Calculated properties

transition-state theory with Eckart tunneling on ωB97M-V//ωB97X-D3(BJ) gives the homogeneous gas reaction in which SiH₂I₂ and SiCl(CH₃)₃ swap ligands to yield SiHClI₂ and SiH(CH₃)₃ (remark: not checked against measurements) a common logarithm of the limiting high-pressure reaction probability per collision at 100 °C of -30.1, a common logarithm of the limiting high-pressure reaction probability per collision at 200 °C of -25.0, a common logarithm of the limiting high-pressure reaction probability per collision at 300 °C of -21.6 and a common logarithm of the limiting high-pressure reaction probability per collision at 400 °C of -19.3.
HSE06 on r2SCAN geometries predicts that a Zn atom (bonded to 5 O at 1.88 to 2.36 Å) in amorphous multicomponent oxide with In, Ga and Zn cations in a mole ratio of 1:2:1 (defect-free, quenched sample 7) (remark: such values missed their lab check; a learned potential made the glass) has a zinc-67 quadrupolar coupling C_Q of -22.9 MHz.
r²SCAN predicts that Ti substituting for Al at the coincidence interface of Al3Sc(111) with Ti-terminated TiN(111) (substituting for Al 1.1 Å from the interface plane, one solute atom per 0.87 nm², matched at 1:4 surface cells, rotated by 0°, TiN strained by -3.4% and -3.4%) (remark: not checked against measurements; an idealized interface, with no sites tried inside the TiN) has an impurity segregation energy with respect to a substitutional lattice site in bulk Al₃Sc (negative if bound) of 0.25 eV.
r²SCAN gives an O atom (bonded to 1 Ga and 3 Zn at 1.86 to 2.16 Å) in amorphous Ga-Zn-O with Ga:Zn = 1:1 (defect-free, quenched sample 7) (remark: such values missed their lab check; a learned potential made the glass) a ¹⁷O quadrupolar coupling constant C_Q of -3.16 MHz and a ηQ of 0.87.